Simulation summary

## rhombohedral Nb3Mo(PO4)6 (space group #146)
r²SCAN+U results
mean Bader atomic volume of niobium: 8.8 Å³
mean Bader atomic volume of molybdenum: 12.4 Å³
mean Bader atomic volume of phosphorus: 2.8 Å³
mean Bader atomic volume of oxygen: 16.4 Å³